DFT results

Calculations on an ordered monolayer of the amine C12H27N (R-NH2 → RNH2*, R = dodecyl) on rutile SnO₂, clean (110) surface (4.66 molecules per nm², 2 per cell) with rev-vdW-DF2 (remark: sensitive to the slab's thickness; not every molecule is bonded to the surface) yield a N_gauche in the tails of 0 per cell, an average number of bonds between adsorbate and surface, Nb of 0.5 per molecule and an adsorbate–substrate bond distance r(N–Sn) of 2.26 Å.
With rev-vdW-DF2, we obtain for an ordered monolayer of the phosphonic acid C11H26NO3P (R-PO(OH)2 → RPO3H* + H*, R = 11-aminoundecyl, H* on a surface anion) on bare (0001) surface of α-Al₂O₃ (2.56 molecules per nm², 1 per cell) (remark: protons moved, so the layer isn't quite the equation's product; includes a rearrangement of the surface) a N_gauche in the tails of 0 per cell, an average number of bonds between adsorbate and surface, Nb of 3 per molecule and an avg. bond length, adsorbate O to substrate Al of 1.82 Å.
Calculations on an ordered monolayer of the alcohol C10H5F17O (R-OH → RO* + ½ H2, R = 1H,1H,2H,2H-perfluorodecyl) on Ta(110) (clean surface) (2.61 molecules per nm², 1 per cell) with rev-vdW-DF2 yield a N_gauche in the tails of 0 per cell, an average number of bonds between adsorbate and surface, Nb of 3 per molecule and an avg. bond length, adsorbate O to substrate Ta of 2.23 Å.
With rev-vdW-DF2, we obtain for an ordered monolayer of the amine C10H6F17N (R-NH2 → RNH2*, R = 1H,1H,2H,2H-perfluorodecyl) on ZrO₂(001) (monoclinic, clean surface) (2.48 molecules per nm², 2 per cell) (remark: includes a rearrangement of the surface) a N_gauche in the tails of 0 per cell, an average number of bonds between adsorbate and surface, Nb of 1 per molecule and an avg. bond length, adsorbate N to substrate Zr of 2.40 Å.
Calculations on an ordered monolayer of the phosphonic acid C18H39O3P (R-PO(OH)2 → RPO3* + H2, R = octadecyl) on Ag(111) (clean surface) (3.47 molecules per nm², 1 per cell) with rev-vdW-DF2 yield a N_gauche in the tails of 0 per cell, an average number of bonds between adsorbate and surface, Nb of 6 per molecule and an avg. bond length, adsorbate O to substrate Ag of 2.36 Å.
Calculations on an ordered monolayer of the amine C4H11N (R-NH2 → RNH2*, R = butyl) on unfunctionalized RuAl(110) (3.19 molecules per nm², 2 per cell) with rev-vdW-DF2 (remark: r2SCAN+rVV10's magnetism here may be an artefact) yield a N_gauche in the tails of 0 per cell, an average number of bonds between adsorbate and surface, Nb of 1 per molecule and an avg. bond length, adsorbate N to substrate Ru of 2.25 Å.